Computed values

When YMn2B2 [I4/mmm, no. 139] is calculated with r²SCAN (remark: doubtful), the ΔHf is -0.39 eV per atom.
When Sn2GePb [I-42d, no. 122] is calculated with PBEsol, the ΔHf is 0.12 eV per atom.
We ran RPA@r2SCAN on Li3VO4 [I-42m, no. 121] and found that its ΔHf is -2.46 eV per atom.
We ran HSE06 on CaAuZn2Ga [I4mm] and found that its ΔHf is -0.42 eV per atom.
When AlSiSb [P-3m1, no. 164] is calculated with PBEsol, the ΔHf is 0.11 eV per atom.
When SiGeO4 [Cmmm, no. 65] is calculated with PBEsol, the ΔHf is -2.28 eV per atom.
We ran optB88-vdW on Mn5Pt [P-62m, no. 189] and found that its ΔHf is -0.08 eV per atom.
We ran BEEF-vdW on Ag7Au2 [I4/mmm, no. 139] (remark: doubtful: it includes the strain energy of another functional's geometry) and found that its ΔHf is -0.01 eV per atom.
We ran PBEsol on Lu2CuO4 [I4/mmm, no. 139] and found that its ΔHf is -2.69 eV per atom.
When AuSbTe2 [Amm2] is calculated with LDA, the ΔHf is -0.01 eV per atom.
When TaPdNi2 [P4/mmm, no. 123] is calculated with LDA (remark: doubtful: it includes the strain energy of another functional's geometry), the ΔHf is -0.25 eV per atom.
We ran rev-vdW-DF2 on Y2Zr2Se3S3 [Pm, no. 6] (remark: doubtful: it includes the strain energy of another functional's geometry) and found that its ΔHf is -1.77 eV per atom.